Calculated properties

Compound, Symmetry, System, Method, Result
cubic Laves phase SrPd2, Fd-3m, -, PET-MAD-S 1.6 (machine-learned potential), Voigt–Reuss–Hill shear modulus 29.24 GPa; modulus of elasticity (Hill average) 79.22 GPa; elastic constant C11 118.0 GPa; elastic constant C12 77.08 GPa; elastic constant C44 37.18 GPa; Hill-averaged Poisson ratio 0.354
ordered HfGe0.5Si0.5O4, I-4, -1% biaxial strain in the (100) plane, PBE, lattice parameter c 10.46 Å; ρ_calc 8.024 g/cm3; ⟨dNN⟩ 1.794 Å; shortest O nearest-neighbour distance 1.670 Å; distance from oxygen to the furthest atom in its first coordination sphere 1.783 Å; relative change in the (100) interplanar spacing 0.765 %